tetragonal Mg2 Pt2 Y1 (I4/mmm); MS0; enthalpy of formation -0.90 eV atom⁻¹
tetragonal Pt4 W1 (I4/m); GGA-PBEsol; enthalpy of formation -0.29 eV atom⁻¹
Zr2AgCd (P4/mmm); GGA-PBEsol; enthalpy of formation -0.11 eV atom⁻¹
rhombohedral Cu1 La2 (R3̄m); PET-OMat-S (machine-learned potential); enthalpy of formation 0.07 eV atom⁻¹
tetragonal Er1 P2 Ti2 Zr1 (I4mm); PET-OMat-S (machine-learned potential); enthalpy of formation -1.12 eV atom⁻¹
tetragonal Ba1 Mg1 Sr2 (P4mm); WC (remark: doubtful: it includes the strain energy of another functional's geometry); enthalpy of formation -0.02 eV atom⁻¹
tetragonal C1 O1 Ti2 (P4/mmm); r²SCAN; enthalpy of formation -1.90 eV atom⁻¹
monoclinic Ag4 Ge2 S4 Se1 Te1 (Cm); r2SCAN+D3(BJ)-ATM; enthalpy of formation -0.27 eV atom⁻¹